First-principles data

Within r2SCAN, MgCu2O4 in No. 88 is found to have an electron density of states mass of 2.3 m_e, an effective density of conduction states at 300 K of 8.5e+19 per cm³, a distance to the next conduction band of 0.80 eV, a hole mass of 5.1 m_e, a hole density of states mass of 11 m_e and an effective density of valence states at 300 K of 9.4e+20 per cm³.
Within r2SCAN, FeBON in No. 26 is found to have a nearest neighbours (B–O) of 1.49 Å, a nearest neighbours (B–N) of 1.56 Å and a nearest neighbours (Fe–N) of 1.99 Å.
Within r2SCAN+U, MnZn2SiO6 in No. 4 is found to have an effective density of valence states at 300 K of 4.8e+20 per cm³, a distance to the next valence band of its spin of 0.00 eV and a distance to the valence top of the other spin of 0.36 eV.
AgK2Rb3Br6 in No. 12 was studied in r2SCAN + SOC, where its valence spin splitting equals 0.00 meV, its valence spin splitting coefficient α equals 0.00 eV Å, its conduction spin splitting equals 0.00 meV and its conduction spin splitting coefficient α equals 0.00 eV Å.